Task: estimate the PET-MAD-S 1.6 (machine-learned potential) result for PbHfSe3 (space group P-1).
Answer: volume 28.7 Å³ per atom

Q: What does r2SCAN give for CdZn3TeSSe2 (space group Amm2)?
A: The lowest optical phonon at the zone centre (negative if imaginary) is 29.69 cm⁻¹.